Computed values

B3LYP-D4/C-PCM with 12 explicit outer waters predicts that As(C3H2O4)(OH)2⁻ (aq) (trigonal pyramidal, singlet, ligand bound by 1 carboxyl O; ligand, in any protonation state: malonate) has a d_av(As–O_carboxyl) of 1.930 angstrom, a mean As–OH bond distance of 1.792 angstrom, a number of hydrogen bonds donated to outer-sphere water molecules of 2 and a number of H-bonds accepted by the solute from the outer waters of 8.